With r2SCAN+D3(BJ), we obtain for TePCl (space group P3m1) an elastic constant C13 of 17.10 GPa, an elastic constant C33 of 41.20 GPa, an elastic constant C44 of 15.39 GPa and a Poisson's ratio (Hill average) of 0.239.